AM05 gives VMoCr2N4 (P-6m2) (P-6m2 site ordering, fraction of unlike pairs = 18%) a density of electronic states g(E) within roughly 0.4 eV on either side of the Fermi level of 0.542 states/eV per atom.
DFT (LDA) gives Ga4Ca2Sr (Immm) (remark: doubtful: it includes the strain energy of another functional's geometry) a formation energy from the elements of -0.49 eV atom⁻¹.
DFT-PBEsol predicts that Ni2PtFe5 (I4/mmm) has a magnetic moment per atom of 1.83 μB per atom.
DFT-PBEsol gives Al3InSbAs3 (Pmm2) a formation energy from the elements of -0.27 eV atom⁻¹.
DFT-PBEsol gives Zn2Pb3S2Te3 (Cm) (remark: doubtful) a CBM effective mass of 0.24 m_e.
SCAN predicts that NbCu2Al (Fm-3m) has a density of electronic states g(E) within roughly 0.2 eV on either side of the Fermi level of 0.639 states/eV per atom and a ⟨v_F⟩ of 3.272 10⁵ m/s.
HISS+SOC predicts that WTiRb2N4 (I-4) has a theoretical VBM–CBM gap of 3.23 eV.
DFT-PBEsol gives GaAlIn2S4 (C2) (pressurized to 2 GPa) a maximum first-shell Al–neighbour separation r_max of 2.275 angstrom and a volume strain ε_V of -7.725 %.